formula & symmetry & theory & volume [Å³ per atom] \\
\hline
perovskite potassium nickel trifluoride & Pm3̄m, no. 221 & PBE & 13.4 \\